{"formula": "Fm-3m ThN(110) on P21/c SrNb2O6(101)", "xc": "r2SCAN+rVV10", "remark": "this method failed a lab check: work of separation", "interface separation energy [J/m^2]": 2.56}
{"formula": "Cmcm LaRh(001) on Fm-3m Li2S(111), fit 2", "xc": "r2SCAN+rVV10", "remark": "this method failed a lab check: work of separation", "interface separation energy [J/m^2]": 0.875}
{"formula": "Bi2GeO5(110)/HfGeTe4(010)", "xc": "r2SCAN+rVV10", "interface separation energy [J/m^2]": 0.281, "smallest cross-interface atomic separation [angstrom]": 2.64, "interface dipole potential [eV]": -0.666}
{"formula": "In(101)/PrH2(111)", "xc": "r2SCAN+rVV10", "interface separation energy [J/m^2]": 1.21, "smallest cross-interface atomic separation [angstrom]": 3.25, "contact potential Vc [eV]": 1.06}
{"formula": "SrTiO3(110)/ScPtSb(110)", "xc": "r2SCAN+rVV10", "interface separation energy [J/m^2]": 1.49, "smallest cross-interface atomic separation [angstrom]": 1.98, "interface dipole potential [eV]": -0.198}
{"formula": "TiN(100)/LaOF(101), coincidence cell 2", "xc": "r2SCAN+rVV10", "remark": "this method failed a lab check: work of separation", "interface separation energy [J/m^2]": 0.728}
{"formula": "WSe2(0001)/AlF3(10-11)", "xc": "r2SCAN+rVV10", "interface separation energy [J/m^2]": 0.169, "smallest cross-interface atomic separation [angstrom]": 3.14, "interface dipole potential [eV]": -0.208}
{"formula": "Pm-3m TmIn3(111) on R-3m CuAlO2(11-20), fit 3", "xc": "r2SCAN+rVV10", "remark": "this method failed a lab check: work of separation", "interface separation energy [J/m^2]": 1.19}
{"formula": "Pnma SrCaGe(100) on R-3m KPrTe2(10-14)", "xc": "r2SCAN+rVV10", "interface separation energy [J/m^2]": 0.705, "smallest cross-interface atomic separation [angstrom]": 3.11, "interface dipole potential [eV]": -0.958}
{"formula": "Fm-3m TiC(100) on F-43m ZnS(110)", "xc": "r2SCAN+rVV10", "remark": "this method failed a lab check: work of separation", "interface separation energy [J/m^2]": 0.550}
{"formula": "Sr2TiO4(001)/AlSb(100)", "xc": "r2SCAN+rVV10", "interface separation energy [J/m^2]": 1.20, "smallest cross-interface atomic separation [angstrom]": 1.76, "interface dipole potential [eV]": -3.39}
{"formula": "BaZnO2(01-12)/Ge(110)", "xc": "r2SCAN+rVV10", "interface separation energy [J/m^2]": 1.50, "smallest cross-interface atomic separation [angstrom]": 1.83, "interface dipole potential [eV]": -1.85}